formula	space group	case	theory	remark	result
Ag1 Pd1	P-6m2	neutral Ag on the Pd site, 36-site supercell	hybrid DFT (HSE06)	-	density of states within about 0.4 eV of the Fermi energy 0.321 states/eV per atom
Y2ZnAl	Amm2	-	HSE12s	-	density of states within about 0.4 eV of the Fermi energy 0.761 states/eV per atom
L12 NbRh3	-	-	PBEsol+SOC	-	density of states within about 0.4 eV of the Fermi energy 0.633 states/eV per atom
TiS2	-	Ta substituting for Ti in a sheet, 6.25% Ta	DFT-PBEsol	-	density of states within about 0.4 eV of the Fermi energy 0.289 states/eV per atom
Rh2Ni2AsP	P4mm	neutral As vacancy, 24-atom cell	DFT (r2SCAN)	doubtful: the average over energy may be far from the value at the Fermi level itself, and can even change the other way	density of states within about 0.4 eV of the Fermi energy 0.716 states/eV per atom
TiAl3 (titanium trialuminide)	I4/mmm	Ta replacing Al (site 5 of 5), 4.17% Ta doping	DFT (r2SCAN)	-	density of states within about 0.4 eV of the Fermi energy 0.389 states/eV per atom
TiNbMoAl5	P4/mmm	neutral Al-on-Mo antisite, 32-atom cell	rev-vdW-DF2	-	density of states within about 0.4 eV of the Fermi energy 0.529 states/eV per atom
γ2-Mn5Al8	R3m	Na substituting for Mn (next to 3 Al and 9 Mn), 1 in 10	DFT-PBEsol	-	density of states within about 0.4 eV of the Fermi energy 0.671 states/eV per atom; spin polarization near the Fermi level -18.42 %; largest on-site spin moment 2.528 μB
V4GaSi	P4/mmm	-	DFT-PBEsol	-	density of states within about 0.4 eV of the Fermi energy 0.796 states/eV per atom
As1 Cu1 Li2	P-3m1	Na replacing Li, substitution level 1/36	DFT-PBEsol	-	density of states within about 0.4 eV of the Fermi energy 0.079 states/eV per atom
Cu2 Y1 Zn3	P6/mmm	Sc replacing Y, substitution level 1/6	hybrid DFT (HSE06)	-	density of states within about 0.4 eV of the Fermi energy 0.395 states/eV per atom
WPt9In2	P4/mmm	neutral Pt-on-In antisite, 24-atom cell	HISS	-	density of states within about 0.4 eV of the Fermi energy 0.410 states/eV per atom